DFT results

## tetragonal BaTiO3 (P4mm), +1.6% biaxial strain in the (100) plane
r2SCAN+D3(BJ) results
energy relative to the unstrained structure: 4.618 meV per atom
average of the two in-plane principal stresses (tension taken as positive): 3.454 GPa

## intermetallic TaW$_6$Mo (#166), shear strain of +4.5% between the [0001] and [1-100] directions
rev-vdW-DF2 results
electronic DOS in a window of about ±0.2 eV centered on the Fermi energy: 0.407 states/eV per atom

## Y$_2$AgO$_4$ (yttrium silver oxide) (#139), at a pressure of 8 GPa
PBEsol results
atomic volume: 12.4 Å3/atom

## CaTi2SnO6 (Fm-3m)
PBEsol results
heat of formation: -2.76 eV atom⁻¹

## SnSi$_4$C$_5$ (#119), (100) plane strained biaxially by +3%
LDA results
electron effective mass m*: 0.30 m0

## SnSi$_3$ (tin silicide) (#42), under uniaxial strain of +3% in the [001] direction
PBEsol results
a-axis length: 4.000 angstrom
lattice parameter b: 9.478 angstrom
cell length c: 10.47 angstrom
mass density: 3.396 g/cm^3
mean distance to the closest neighbouring atom: 2.425 angstrom
smallest first-neighbour distance of tin: 2.565 angstrom

## HfSiC$_2$ (#160), under uniaxial strain of +1.5% in the [1-100] direction
PBE results
mean lateral strain ε$_{lat}$: -0.323 %

## BiAlO$_3$ (bismuth aluminum oxide) (#25), at a pressure of 3 GPa
PBE results
remark: doubtful
electronic DOS in a window of about ±0.2 eV centered on the Fermi energy: 0.138 states/eV per atom

## HfTaC (hafnium tantalum carbide) (#156)
PBE results
remark: without LO-TO splitting
highest-frequency Γ mode without LO–TO splitting: 594 1/cm

## GaBPSb (#156)
PET-MAD-S 1.6 (machine-learned potential) results
heat of formation: -0.11 eV atom⁻¹

## Ag2ZnSiSe4 (P-3m1)
PBE+D3(BJ) results
atomic volume: 22.3 Å3/atom

## intermetallic NbVNi$_6$ (#12), uniaxially strained by +2% along [001], zero transverse strain
PBEsol results
mean distance to the closest neighbouring atom: 2.495 angstrom
smallest first-neighbour distance of niobium: 2.550 angstrom
d$_{max}$ from Nb to its first coordination shell: 2.594 angstrom